First-principles data

a free-standing (110) film of 4 cation layers cut from tetragonal (P42/nmc) HfO2 (indexed on a 3.6 × 3.6 × 5.2 Å cell, with 2 H2O taken up on each face per 26 Å² cell) was studied in r2SCAN+rVV10 (remark: not checked against measurements; the bare film was held to its symmetry; sensitive to the arrangement of H), where its IP − IP_bare (each from the bulk valence band edge and averaged over both faces) equals -2.52 eV.

Within one-shot HSE06 on r2SCAN+rVV10 orbitals and geometries, a vacuum-separated ZrO2 (101) slab containing 5 cation planes and constructed from the tetragonal structure (space group P42/nmc) (Miller indices referred to a 3.6 × 3.6 × 5.2 Å cell, 4 HF adsorbed per 45 Å² surface cell on each side) (remark: not checked against measurements; sensitive to the arrangement of H) is found to have an IP − IP_bare (each from the bulk valence band edge and averaged over both faces) of -0.17 eV.

a slab model of the orthorhombic Pca21 Hf0.5Zr0.5O2 (100) surface (free-standing, 6 cation layers) (c as the polar axis, Hf layers alternating with Zr layers, each surface carrying 2 adsorbed HCl per 26 Å²) was studied in one-shot HSE06 on r2SCAN+rVV10 orbitals and geometries (remark: not checked against measurements; sensitive to the arrangement of H), where its IP − IP_bare (each from the bulk valence band edge and averaged over both faces) equals 0.92 eV.